{"formula": "CoMo2", "sg": "I4/mcm, #140", "xc": "r2SCAN", "remark": "With all its spins parallel, the crystal lies 12 meV per spin above this order in r2SCAN, which is far less than in the model. So its spins don't follow the model, and none of these values can be relied on", "mean spins with what they induce (Co) [μB]": 0.78}
{"formula": "ReK2Br2Cl4", "sg": "C2/m, #12", "xc": "r2SCAN+rVV10", "mean spins with what they induce (Re) [μB]": 3}